Within r²SCAN+rVV10, triclinic C15H14N2OS2 in P-1 is found to have a ⟨q_Bader⟩(C) of 0.13 e, a ⟨q_Bader⟩(H) of 0.13 e, a ⟨q_Bader⟩(O) of -1.21 e, a ⟨q_Bader⟩(N) of -1.33 e and a ⟨q_Bader⟩(S) of 0.04 e.